{"formula": "glassy In2O3", "case": "O atom (bonded to 3 In; 2.65 Å from the defect) at an O vacancy with one H 3.8 Å away (charge -1; as H on metal; the missing O was bonded to 3 In; the metals nearest to the vacant site are In at 1.8 Å, In at 1.9 Å, In at 2.2 Å, In at 3.5 Å and In at 3.5 Å)", "xc": "r²SCAN", "remark": "such values missed their lab check; a learned potential made the glass; it may ionize in a larger cell; metals trap two of the electrons, and in HSE06 such forms are almost never as stable as charge +1", "¹⁷O quadrupolar coupling constant C_Q [MHz]": 3.80, "η (EFG)": 0.30}
{"formula": "gaseous InBr", "xc": "ωB97X-D3(BJ)", "μ_tot [D]": 3.44}
{"formula": "Ni3Si", "sg": "Pm-3m", "case": "added V atom, having taken the site of one Ni, which it pushed off", "xc": "optB86b-vdW on r²SCAN geometries", "magnetic moment on the V atom [Bohr magnetons]": 0}
{"formula": "aqueous oxidation of the Si-Si bond of SiF3-SiH2BH3⁻ (a cluster model of boron-doped silicon) by H2O2", "case": "3 more waters included explicitly, 1 mol dm⁻³ etchant, oxidation proceeds stepwise", "xc": "B3LYP-D4/C-PCM", "remark": "this method missed its lab check", "Gibbs free energy at 25 °C of the upper point relative to the lower point (points taken from the ωB97M-V barrier) [kJ mol⁻¹]": 72.2}
{"formula": "Al(CH3)F2 on Al-terminated Ni2Al3(10-11)", "xc": "rev-vdW-DF2", "shortest Al(adsorbate)–Al(surface) bond length [angstrom]": 2.54, "d_min(F–Al), adsorbate F to surface Al [angstrom]": 1.87, "d(Al–C) in the adsorbate [angstrom]": 1.95, "d(C–H) in the adsorbate [angstrom]": 1.10, "d(Al–F) in the adsorbate [angstrom]": 1.88}
{"formula": "HfZrO4", "sg": "Pc", "case": "nearest-neighbor W_Hf–Ga_Hf pair, polar orthorhombic phase, Hf and Zr in alternate (001) planes, charge -1, spin 1, about C1 symmetry, nucleus: Ga with 5 O at 1.94 to 2.09 Å, part of the defect, 3.65 Å from the atom with the most spin", "xc": "r²SCAN on HSE06 geometries", "⁶⁹Ga quadrupole coupling constant [MHz]": 8.84, "Voronoi spin population of the atom [electrons]": 0.007}
{"formula": "monoclinic ZrO2", "sg": "P2_1/c", "case": "nearest-neighbor Ge_Zr–Al_Zr pair, charge 0, spin 1/2, about C1 symmetry, nucleus: Ge with 4 O at 1.80 to 1.83 Å, part of the defect, 2.7 Å from the atom with the most spin", "xc": "PBEsol on HSE06 geometries", "remark": "a lower, rearranged state exists; the isotropic part lacks core polarization", "⁷³Ge Fermi contact hyperfine interaction [MHz]": 4.67, "b(⁷³Ge) (hyperfine tensor with A∥ = a + 2b) [MHz]": 0.10}
{"formula": "indium gallium oxide (amorphous, 1 In per 5 Ga)", "case": "O atom (bonded to 3 Ga; 2.83 Å from the defect) at interstitial H (charge -1; as a hydroxyl; nearest metals Ga at 2.2 Å, Ga at 2.3 Å, In at 2.7 Å, Ga at 3.3 Å and Ga at 3.6 Å)", "xc": "HSE06 on r²SCAN geometries", "remark": "such values missed their lab check; a learned potential made the glass; the structure isn't a minimum in HSE06; it may ionize in a larger cell; metals trap two of the electrons, and in HSE06 such forms are almost never as stable as charge +1", "¹⁷O quadrupolar coupling constant C_Q [MHz]": 6.35}